Simulation summary

BaCu₂Si (Pmmn, orthorhombic), neutral silicon self-interstitial, calculated in a cell of 32 atoms | HSE | mean density of states in a window of roughly ±0.4 eV centred on EF: 0.315 states/eV per atom